Simulation summary

monoclinic hafnium oxide, calcium–sulfur defect pair (Ca_Hf–S_O), charge -1, spin 1/2, on the O site with 3 Hf at a mean 2.08 Å, about C1 symmetry, nucleus: S with 2 O at 2.35 to 2.57 Å, 3 Hf at 2.43 to 2.75 Å and 1 Ca at 2.90 Å, part of the defect and with the most spin by r2SCAN on HSE06 geometries (remark: this charge is never the stable one; the isotropic part lacks core polarization) -> ³³S hfcc a_iso 51.2 MHz, ³³S anisotropic hf interaction constant b (A_parallel = a_iso + 2b) 60.3 MHz